{"formula": "gaseous Ru(MeCp)H", "case": "name: hydrido(methylcyclopentadienyl)ruthenium", "xc": "binary-encounter-Bethe (BEB) theory on Hartree-Fock orbitals with an ωB97M-V threshold", "remark": "not checked against measurements; Hartree-Fock's electronic state may differ from DFT's", "electron-impact TICS at 8 eV [Å²]": 0.199, "electron-impact TICS at 10 eV [Å²]": 0.770, "electron-impact TICS at 12 eV [Å²]": 2.05, "electron-impact TICS at 15 eV [Å²]": 4.15, "electron-impact TICS at 20 eV [Å²]": 8.18, "electron-impact TICS at 30 eV [Å²]": 14.0}
{"formula": "gaseous BH(NEt2)", "case": "name: (diethylamido)hydridoboron", "xc": "binary-encounter-Bethe (BEB) theory on Hartree-Fock orbitals with an ωB97M-V threshold", "remark": "not checked against measurements", "electron-impact TICS at 8 eV [Å²]": 0.129, "electron-impact TICS at 10 eV [Å²]": 0.471, "electron-impact TICS at 12 eV [Å²]": 0.920, "electron-impact TICS at 15 eV [Å²]": 1.95, "electron-impact TICS at 20 eV [Å²]": 5.06, "electron-impact TICS at 30 eV [Å²]": 9.90}
{"formula": "gaseous W(CO)4(NH3)", "case": "name: amminetetracarbonyltungsten", "xc": "binary-encounter-Bethe (BEB) theory on Hartree-Fock orbitals with an ωB97M-V threshold", "remark": "not checked against measurements; Hartree-Fock's electronic state may differ from DFT's", "electron-impact TICS at 8 eV [Å²]": 0.187, "electron-impact TICS at 10 eV [Å²]": 1.45, "electron-impact TICS at 12 eV [Å²]": 2.62, "electron-impact TICS at 15 eV [Å²]": 4.01, "electron-impact TICS at 20 eV [Å²]": 7.00, "electron-impact TICS at 30 eV [Å²]": 12.7}
{"formula": "gaseous SnCl", "case": "name: tin monochloride", "xc": "binary-encounter-Bethe (BEB) theory on Hartree-Fock orbitals with an ωB97M-V threshold", "remark": "not checked against measurements", "electron-impact TICS at 8 eV [Å²]": 0.203, "electron-impact TICS at 10 eV [Å²]": 0.717, "electron-impact TICS at 12 eV [Å²]": 1.27, "electron-impact TICS at 15 eV [Å²]": 2.69, "electron-impact TICS at 20 eV [Å²]": 4.72, "electron-impact TICS at 30 eV [Å²]": 6.88}
{"formula": "gaseous TaCl3(OH)", "case": "name: trichloro(hydroxo)tantalum", "xc": "binary-encounter-Bethe (BEB) theory on Hartree-Fock orbitals with an ωB97M-V threshold", "remark": "not checked against measurements; Hartree-Fock's electronic state may differ from DFT's", "electron-impact TICS at 8 eV [Å²]": 0.0429, "electron-impact TICS at 10 eV [Å²]": 0.261, "electron-impact TICS at 12 eV [Å²]": 0.457, "electron-impact TICS at 15 eV [Å²]": 1.63, "electron-impact TICS at 20 eV [Å²]": 5.20, "electron-impact TICS at 30 eV [Å²]": 9.93}
{"formula": "gaseous Ta(NtBu)(NEtMe)2", "case": "name: (tert-butylimido)bis(ethylmethylamido)tantalum", "xc": "binary-encounter-Bethe (BEB) theory on Hartree-Fock orbitals with an ωB97M-V threshold", "remark": "not checked against measurements; Hartree-Fock's electronic state may differ from DFT's", "electron-impact TICS at 8 eV [Å²]": 0.357, "electron-impact TICS at 10 eV [Å²]": 1.04, "electron-impact TICS at 12 eV [Å²]": 2.42, "electron-impact TICS at 15 eV [Å²]": 5.61, "electron-impact TICS at 20 eV [Å²]": 13.6, "electron-impact TICS at 30 eV [Å²]": 25.7}
{"formula": "gaseous Cu(CO)2", "case": "name: dicarbonylcopper", "xc": "binary-encounter-Bethe (BEB) theory on Hartree-Fock orbitals with an ωB97M-V threshold", "remark": "not checked against measurements; Hartree-Fock's electronic state may differ from DFT's", "electron-impact TICS at 8 eV [Å²]": 0.439, "electron-impact TICS at 10 eV [Å²]": 0.830, "electron-impact TICS at 12 eV [Å²]": 1.14, "electron-impact TICS at 15 eV [Å²]": 1.52, "electron-impact TICS at 20 eV [Å²]": 2.56, "electron-impact TICS at 30 eV [Å²]": 4.82}
{"formula": "gaseous In(NMe2)3", "case": "name: tris(dimethylamido)indium", "xc": "binary-encounter-Bethe (BEB) theory on Hartree-Fock orbitals with an ωB97M-V threshold", "remark": "not checked against measurements", "electron-impact TICS at 8 eV [Å²]": 0.187, "electron-impact TICS at 10 eV [Å²]": 1.13, "electron-impact TICS at 12 eV [Å²]": 2.25, "electron-impact TICS at 15 eV [Å²]": 4.48, "electron-impact TICS at 20 eV [Å²]": 10.0, "electron-impact TICS at 30 eV [Å²]": 18.5}
{"formula": "gaseous SnCpMe3", "case": "name: (cyclopentadienyl)trimethyltin", "xc": "binary-encounter-Bethe (BEB) theory on Hartree-Fock orbitals with an ωB97M-V threshold", "remark": "not checked against measurements", "electron-impact TICS at 8 eV [Å²]": 0.0144, "electron-impact TICS at 10 eV [Å²]": 0.676, "electron-impact TICS at 12 eV [Å²]": 1.82, "electron-impact TICS at 15 eV [Å²]": 3.97, "electron-impact TICS at 20 eV [Å²]": 9.32, "electron-impact TICS at 30 eV [Å²]": 16.9}
{"formula": "gaseous Mo(CO)4(SMe2)", "case": "name: tetracarbonyl(dimethyl sulfide)molybdenum", "xc": "binary-encounter-Bethe (BEB) theory on Hartree-Fock orbitals with an ωB97M-V threshold", "remark": "not checked against measurements; Hartree-Fock's electronic state may differ from DFT's", "electron-impact TICS at 8 eV [Å²]": 0.139, "electron-impact TICS at 10 eV [Å²]": 1.17, "electron-impact TICS at 12 eV [Å²]": 2.34, "electron-impact TICS at 15 eV [Å²]": 4.09, "electron-impact TICS at 20 eV [Å²]": 8.28, "electron-impact TICS at 30 eV [Å²]": 15.9}
{"formula": "gaseous LaBr2", "case": "name: lanthanum dibromide", "xc": "binary-encounter-Bethe (BEB) theory on Hartree-Fock orbitals with an ωB97M-V threshold", "remark": "not checked against measurements; Hartree-Fock's electronic state may differ from DFT's", "electron-impact TICS at 8 eV [Å²]": 0.867, "electron-impact TICS at 10 eV [Å²]": 1.55, "electron-impact TICS at 12 eV [Å²]": 2.66, "electron-impact TICS at 15 eV [Å²]": 5.53, "electron-impact TICS at 20 eV [Å²]": 8.98, "electron-impact TICS at 30 eV [Å²]": 12.4}
{"formula": "gaseous ZnMe(NMe2)", "case": "name: (dimethylamido)(methyl)zinc", "xc": "binary-encounter-Bethe (BEB) theory on Hartree-Fock orbitals with an ωB97M-V threshold", "remark": "not checked against measurements", "electron-impact TICS at 8 eV [Å²]": 0.0930, "electron-impact TICS at 10 eV [Å²]": 0.522, "electron-impact TICS at 12 eV [Å²]": 1.05, "electron-impact TICS at 15 eV [Å²]": 2.26, "electron-impact TICS at 20 eV [Å²]": 5.14, "electron-impact TICS at 30 eV [Å²]": 9.38}